According to r2SCAN+rVV10, the (0001) face of GaGeSe [R-3m] has an ionization potential of 5.2 eV.